1. monoclinic SnCuLaS₃ [P2₁/m]: r2SCAN shifted to the HSE06 gap calculated offset of the absorption onset above the band gap 0.17 eV, threshold energy for direct absorption of 10 per micrometer 2.95 eV, α_dir(589 nm) 1.2 per μm, theoretical maximum power conversion efficiency of a 0.5 μm thick solar cell from direct absorption 19.0 %
2. monoclinic CrCs₃Br₆ [P2₁/c]: HSE calculated band gap Eg 3.30 eV
3. BaNi2Al [Pmmn]: r²SCAN intensity reflection coefficient at 450 nm 52 %, intensity reflection coefficient at 550 nm 54 %, intensity reflection coefficient at 633 nm 52 %, intensity reflection coefficient at 650 nm 53 %
4. orthorhombic AgGe₂SbTe₄ [Fmm2]: r2SCAN+rVV10 occupied Sb 5s band centre relative to EF -9.48 eV, 5p orbital population per Sb atom (occupied states) 2.8, 5s orbital population per Te atom (occupied states) 1.8, occupied Te 5s band centre relative to EF -11.62 eV, 5p orbital population per Te atom (occupied states) 4.3, occupied Te 5p band centre relative to EF -3.21 eV
5. BaAu2Zn9 [I41/amd]: r²SCAN Fermi-level density of states 0.32 per eV per atom
6. hexagonal PaHCl₂ [P6₃/mmc]: r2SCAN+rVV10 Fermi-level density of states 0.037 per eV per atom
7. Mg2IrAg2 [I4/mmm]: r²SCAN calculated Eg (with SOC) 0.00 eV
8. tetragonal EuCeOS₂ [P4/nmm]: r²SCAN dNN(Ce–O) 2.34 angstrom, dNN(Eu–S) 2.79 angstrom
9. monoclinic RhCoCsS₃ [P2₁/m]: r²SCAN average volume per atom 22.8 Å³/atom
10. tetragonal ZnIr₃Fe₂ [P4/mmm]: r²SCAN interband imaginary permittivity ε″ at 0.5 eV 20, interband imaginary permittivity ε″ at 0.75 eV 17, interband imaginary permittivity ε″ at 1 eV 17, interband imaginary permittivity ε″ at 1.25 eV 19, interband imaginary permittivity ε″ at 1.5 eV 24, interband imaginary permittivity ε″ at 2 eV 29
11. monoclinic PaIn₂Br₄Cl₂ [C2/m]: r2SCAN+rVV10 dNN(Pa–Cl) 2.60 angstrom, dNN(Pa–Br) 2.81 angstrom, dNN(In–Cl) 3.17 angstrom
12. triclinic C₈H₁₈N₃OP [P-1]: r2SCAN+rVV10 stiffness matrix element C24 0.3 GPa, stiffness matrix element C25 0.0 GPa, stiffness matrix element C26 -1.8 GPa, stiffness matrix element C34 -1.7 GPa, stiffness matrix element C35 -2.4 GPa, stiffness matrix element C36 -1.2 GPa
13. trigonal PuHgTlBr₆ [P-31c]: r2SCAN+U dNN(Hg–Br) 2.84 angstrom, dNN(Pu–Br) 2.90 angstrom, dNN(Tl–Br) 3.32 angstrom
14. double perovskite He₂CaZrF₆: r2SCAN+SOC spin-splitting coefficient αCB 0.00 eV Å
15. monoclinic IrPd₅Te₁₂ [C2/m]: r2SCAN+rVV10 maximum ρλ over the transport axes 36.4 ×10⁻¹⁶ Ω m²
16. rhombohedral Ga₄InSb₅ [R3m]: r2SCAN+rVV10 principal EFG component Vzz at the In site 1.59 ×10²¹ V/m², EFG asymmetry parameter η at the In site 0.00, magnitude of CQ(In) 29.8 MHz, highest nuclear quadrupole resonance frequency of indium 4.96 MHz
17. monoclinic C₁₅H₁₅F₃O [P2₁]: r2SCAN+rVV10 dNN(C–H) 1.07 angstrom, C–C nearest-neighbor distance 1.21 angstrom, dNN(C–F) 1.35 angstrom, dNN(C–O) 1.37 angstrom
18. monoclinic Sn₂Ni₃Sr [C2/m]: r²SCAN calculated Eg (with SOC) 0.00 eV
19. orthorhombic HgCu₂GeTe₂Se₂ [Fmm2]: HSE calculated lowest direct bandgap 0.34 eV, calculated Eg (with SOC) 0.12 eV, calculated SOC-corrected minimum direct gap 0.21 eV
20. monoclinic Ir₈Ca₄P₇ [P2₁/m]: r²SCAN plasma frequency ωp 2.29 eV, rms Fermi velocity ⟨v_F²⟩^(1/2) 2.81 ×10⁵ m/s, ρ0λ product 29.1 ×10⁻¹⁶ Ω m², smallest intraband plasma frequency 1.33 eV, ωp,max 3.13 eV, figure of merit ρλ along the optimal transport axis 17.3 ×10⁻¹⁶ Ω m²
21. tetragonal SnPd₂Tb₂ [P4/mbm]: r²SCAN L* value 75, CIELAB a* (+ red, − green) 2, CIELAB b* (+ yellow, − blue) 0.00, CIELAB chroma 2
22. tetragonal Ru₂Ge₃: r²SCAN dNN(Ru–Ge) 2.39 angstrom
23. trigonal CrCaLiF₆ [P312]: r2SCAN+U electron band mass 12.00 m0
24. Gd3NCl6 [P-1]: r²SCAN dNN(Gd–N) 2.23 angstrom, dNN(Gd–Cl) 2.67 angstrom